1. Al2GaP3 (P3m1, No. 156), (11-20) face, 7.7 Å thick film: PBE0@PBE valence band maximum below the vacuum level 6.43 eV